DFT results

[vdW-DF3-opt1] TaYN₂(11-20) surface (P6₃/mmc), d_slab = 7.9 Å (remark: doubtful: it includes the strain energy of another functional's geometry): specific surface energy = 2.65 J/m2
[DFT-HSE06] ScMgSe₂ (P-3m1), S_Se defect (next to 3 Mg and 3 Sc), 1/18 substitution: substitutional energy = -0.30 eV